Calculated properties

When F8SnSr2 (C2/m) is calculated with r2SCAN, the electron effective mass for density of states calculations is 0.77 m_e, the effective density of states in the conduction band at 300 K is 1.7e+19 cm^-3, the energy difference between the first and second conduction bands is 3.81 eV, the m_h* is 3.1 m_e, the valence-band density-of-states effective mass is 12 m_e and the valence band effective density of states N_v at 300 K is 1e+21 cm^-3.